Simulation summary

DFT (LDA) run on CaGe3S4 (Pm, no. 6), biaxial ε∥ = +2.4%, (010) plane finished: mean in-plane normal stress in the tension-positive convention = 1.751 GPa
DFT-PBEsol run on SnSi4Ge2C (Cm), -1.5% biaxial strain in the (001) plane finished: mean in-plane normal stress in the tension-positive convention = -2.144 GPa
TPSSh run on zinc-blende HgSe (F-43m, no. 216), (110) in-plane biaxial strain of +2%, no out-of-plane cell relaxation finished: mean in-plane normal stress in the tension-positive convention = 1.913 GPa
SevenNet-l3i5 (machine-learned potential) run on CaGaH5 (P21), +1% biaxial strain in the (001) plane finished: mean in-plane normal stress in the tension-positive convention = 0.463 GPa
HISS run on Ti3AuN (Pm-3m), +3% biaxial strain in the (001) plane, other dimensions held (remark: doubtful) finished: mean in-plane normal stress in the tension-positive convention = 8.331 GPa
vdW-DF-C09 run on TiSnPtS6 (R3, no. 146), biaxial ε∥ = +2.4%, (0001) plane finished: mean in-plane normal stress in the tension-positive convention = 2.849 GPa
DFT-r2SCAN run on In4N2PSb (P3m1), -1% biaxial strain in the (0001) plane finished: mean in-plane normal stress in the tension-positive convention = -1.065 GPa
DFT-r2SCAN run on CaBi2HfO6 (R3, no. 146), biaxial ε∥ = -3.6%, (0001) plane finished: mean in-plane normal stress in the tension-positive convention = -8.534 GPa
DFT-PBEsol run on rhombohedral KNbO3, biaxial ε∥ = +1%, (10-10) plane finished: mean in-plane normal stress in the tension-positive convention = 1.936 GPa
r2SCAN-L run on NaAlSe2 (C2/c, no. 15), (001) in-plane biaxial strain of +1.6%, no out-of-plane cell relaxation finished: mean in-plane normal stress in the tension-positive convention = 0.595 GPa
DFT-PBEsol run on Rh2Ni3 (Immm, no. 71), biaxial ε∥ = -1%, (100) plane (remark: doubtful: two programs disagree under PBEsol) finished: mean in-plane normal stress in the tension-positive convention = -3.274 GPa
DFT-PBEsol run on ScAlO3 (P21/m), +3% biaxial strain in the (100) plane, other dimensions held finished: mean in-plane normal stress in the tension-positive convention = 9.671 GPa
DFT-HSE06 run on Ba2Rh2Zn (R-3m, no. 166), (0001) in-plane biaxial strain of -2.4%, no out-of-plane cell relaxation finished: mean in-plane normal stress in the tension-positive convention = -3.656 GPa
Vashishta (force field) run on SiO2 (P21/c), +1.5% biaxial strain in the (100) plane finished: mean in-plane normal stress in the tension-positive convention = 1.004 GPa
DFT-PBEsol run on WSe3 (Pm-3m), +1.6% biaxial strain in the (001) plane finished: mean in-plane normal stress in the tension-positive convention = 2.591 GPa
mBEEF run on Ga5P4Sb (Imm2, no. 44), biaxial ε∥ = +1%, (100) plane finished: mean in-plane normal stress in the tension-positive convention = 1.583 GPa